Simulation summary

Task: estimate the r2SCAN result for La2Ir2In (C2/c, #15).
Answer: energy of formation -0.79 eV/atom

Q: What does RPBE give for Cu5Au6(001) (Immm, #71)?
A: The surface energy is 0.79 J/m2.

Task: estimate the r2SCAN+U result for Ba8Ca7HgMo8F56(010) (P1, #1).
Answer: surface energy 0.48 J/m2

Q: What does r2SCAN give for PbCd2O4(111) (Pbam, #55)?
A: The surface energy is 0.91 J/m2.

Task: estimate the r2SCAN result for Pr4Al3Si (Pmm2, #25).
Answer: volume 27.7 Å³/atom

Q: What does r2SCAN+rVV10 give for TbIrIn (P-62m, #189)?
A: The bulk modulus is 125 GPa.

Task: estimate the optB86b-vdW result for AcBiOTe2 (P4/nmm, #129).
Answer: density 7.74 g/cm³ and energy above competing phases 60 meV/atom

Task: estimate the r2SCAN result for strontium metasilicate (Pm-3m, #221).
Answer: energy of formation -2.99 eV/atom
Experimentally, SrSiO3 (C2/c) has a formation enthalpy of -1633.9 kJ/mol, or -3.3868 eV/atom (298 K).

Task: estimate the r2SCAN+rVV10 result for SrZn2Te3 (Cc, #9).
Answer: energy of formation -0.89 eV/atom

Task: estimate the r2SCAN result for a neutral vacant O site in strontium gallate (P2_1/c, #14) (at the O-rich extreme).
Answer: defect formation energy 4.14 eV

Q: What does PBEsol give for Ti2CuGa(111) (P4/mmm, #123)?
A: The surface energy is 1.90 J/m2.

Task: estimate the r2SCAN result for Ta18AlGe11(001) (C2, #5).
Answer: surface energy 1.81 J/m2

Q: What does r2SCAN give for ordered Hf0.5Ti0.5Ge2(100) (Amm2, #38)?
A: The work function is 4.49 eV.

Q: What does r2SCAN, against HSE06's band edges give for an O interstitial defect in ordered Mg0.75Hg0.25S (P-43m, #215)?
A: The defect's donor level, below the conduction-band bottom is 2.38 eV, the defect's acceptor level, above the valence-band top is 2.26 eV and the defect's deepest level, from the nearer band edge is 0.71 eV.

Q: What does r2SCAN+rVV10 give for yttrium oxyselenide(01-11) (P-3m1, #164)?
A: The semilocal electron affinity is 2.61 eV and the semilocal ionisation energy is 5.15 eV.

Q: What does r2SCAN+rVV10 give for GdAg3Br6(131) (C2, #5)?
A: The surface energy is 0.32 J/m2.

Q: What does r2SCAN give for Sc2S (P63/mmc) (remark: the magnetic order is undecided)?
A: The largest atomic moment is 0.32 μB, the magnetisation is 0.27 T, the size of the spin polarisation at Fermi level is 54 % and the lead of parallel spins over the best other order is 4 meV per magnetic atom.

Task: estimate the r2SCAN result for Zr5Ge4(101) (Pnma, #62).
Answer: work function 3.99 eV

Task: estimate the r2SCAN result for VMoO2 (R-3m, #166).
Answer: net moment 0.00 μB/atom

Task: estimate the r2SCAN result for Pt5Cu3(10-11) (R-3m, #166).
Answer: surface energy 1.70 J/m2

Q: What does r2SCAN give for Sr4TiN4 (P-1)?
A: The energy of formation is -1.15 eV/atom.

Q: What does PBEsol give for Sc3SiN2 (P6_3/mmc, #194)?
A: The shear modulus is 114 GPa and the Young's modulus is 273 GPa.

Q: What does r2SCAN give for a neutral vacant Se site in La3AlSe6 (Cmc2_1, #36)?
A: The change of the net moment by a vacancy is 0.00 μB.

Task: estimate the HSE06 result for Ge6SiO8 (F-43m).
Answer: least vertical distance from the electrons' band to the next, near its edge, in HSE06, up to 5 eV 0.98 eV